1. cubic RaHfO₃(210) surface (#221): r²SCAN γ_surf 1.46 J m⁻²
2. monoclinic BaPbSe₂(001) surface (#15): r²SCAN γ_surf 0.24 J m⁻²